{"compound": "BaLaFe2O6", "space_group": "Fm-3m", "method": "r²SCAN+U", "nearest-neighbour bond length d(Fe–O) [Å]": 1.97, "nearest-neighbour bond length d(Ba–O) [Å]": 2.78, "nearest-neighbour bond length d(La–O) [Å]": 2.78}